First-principles data

Formula & Space group & Theory & Result \\
\hline
Zr8C3O2 & C2/m & DFT (r2SCAN) & mean Bader charge (Zr) 1.20 e; mean Bader charge (C) -2.19 e; mean Bader charge (O) -1.50 e \\
Sr5Ag2N & Fmmm & r2SCAN+rVV10 & mean Bader charge (Sr) 1.00 e; mean Bader charge (Ag) -1.49 e; mean Bader charge (N) -2.04 e \\
Sr2ZnInN & P21/m & r2SCAN+rVV10 & mean Bader charge (Sr) 1.38 e; mean Bader charge (Zn) -0.10 e; mean Bader charge (In) -0.85 e; mean Bader charge (N) -1.80 e \\
Ta2Ni3S8 & Pbam & DFT (r2SCAN) & mean Bader charge (Ni) 0.51 e; mean Bader charge (Ta) 2.01 e; mean Bader charge (S) -0.69 e \\
Ba3SrMg & Pm-3m & DFT (r2SCAN) & mean Bader charge (Ba) 0.60 e; mean Bader charge (Sr) 0.02 e; mean Bader charge (Mg) -1.81 e \\
MgRhSb & Pnma & DFT (r2SCAN) & mean Bader charge (Mg) 1.61 e; mean Bader charge (Rh) -1.11 e; mean Bader charge (Sb) -0.50 e \\
Na2NpCl5 & Cmcm & r2SCAN+U & mean Bader charge (Na) 0.89 e; mean Bader charge (Np) 2.12 e; mean Bader charge (Cl) -0.78 e \\
Fr2Pb2S3 & I213 & r2SCAN+rVV10 & mean Bader charge (Fr) 0.80 e; mean Bader charge (Pb) 0.86 e; mean Bader charge (S) -1.11 e \\
Ba2Mg4Ge3Si & P-4m2 & DFT (r2SCAN) & mean Bader charge (Ba) 1.20 e; mean Bader charge (Mg) 1.49 e; mean Bader charge (Ge) -2.26 e; mean Bader charge (Si) -1.60 e \\
Y2Ir4ZnGe3 & P-4m2 & DFT (r2SCAN) & mean Bader charge (Y) 1.85 e; mean Bader charge (Ir) -1.22 e; mean Bader charge (Zn) 0.35 e; mean Bader charge (Ge) 0.27 e \\
Ac6CrGe2S14 & P1 & r2SCAN+rVV10 & mean Bader charge (Cr) 1.18 e; mean Bader charge (Ac) 2.10 e; mean Bader charge (Ge) 1.44 e; mean Bader charge (S) -1.19 e \\
AgSe6Br2 & P-1 & r2SCAN+rVV10 & mean Bader charge (Ag) 0.55 e; mean Bader charge (Se) 0.07 e; mean Bader charge (Br) -0.49 e \\
Y2Ir2Al3 & C2/m & DFT (r2SCAN) & mean Bader charge (Y) 1.67 e; mean Bader charge (Ir) -3.73 e; mean Bader charge (Al) 1.37 e \\
La3SbAsN & P21/m & r2SCAN+rVV10 & mean Bader charge (La) 1.68 e; mean Bader charge (Sb) -1.70 e; mean Bader charge (As) -1.69 e; mean Bader charge (N) -1.66 e \\
Sc6CuSb2 & P-62m & DFT (r2SCAN) & mean Bader charge (Sc) 1.26 e; mean Bader charge (Cu) -3.00 e; mean Bader charge (Sb) -2.28 e \\
Ba2Pt3AgSi4 & P-4m2 & DFT (r2SCAN) & mean Bader charge (Ba) 1.26 e; mean Bader charge (Pt) -1.35 e; mean Bader charge (Ag) -0.27 e; mean Bader charge (Si) 0.46 e \\
Sr5Mg4Ag & P4/mmm & DFT (r2SCAN) & mean Bader charge (Sr) 1.16 e; mean Bader charge (Mg) -1.08 e; mean Bader charge (Ag) -1.47 e \\
MgPd3Al3 & R-3m & DFT (r2SCAN) & mean Bader charge (Mg) 1.59 e; mean Bader charge (Pd) -2.06 e; mean Bader charge (Al) 1.53 e \\
Pt2SbS4 & I41/a & DFT (r2SCAN) & mean Bader charge (Pt) 0.33 e; mean Bader charge (Sb) 1.31 e; mean Bader charge (S) -0.49 e \\
Sr2Cu3AgGe4 & P-4m2 & DFT (r2SCAN) & mean Bader charge (Sr) 1.38 e; mean Bader charge (Cu) -0.24 e; mean Bader charge (Ag) -0.36 e; mean Bader charge (Ge) -0.42 e \\
Ni3PtCu3 & P63/m & DFT (r2SCAN) & mean Bader charge (Ni) 0.15 e; mean Bader charge (Pt) -0.69 e; mean Bader charge (Cu) 0.08 e \\
CaBi2TaO8 & Cmmm & DFT (r2SCAN) & mean Bader charge (Ca) 1.62 e; mean Bader charge (Bi) 2.44 e; mean Bader charge (Ta) 3.02 e; mean Bader charge (O) -1.19 e \\
NiPt2O6 & P-31m & r2SCAN+U & mean Bader charge (Ni) 1.43 e; mean Bader charge (Pt) 1.80 e; mean Bader charge (O) -0.84 e \\
RbSc5Se8 & C2/m & r2SCAN+rVV10 & mean Bader charge (Rb) 0.85 e; mean Bader charge (Sc) 1.79 e; mean Bader charge (Se) -1.23 e \\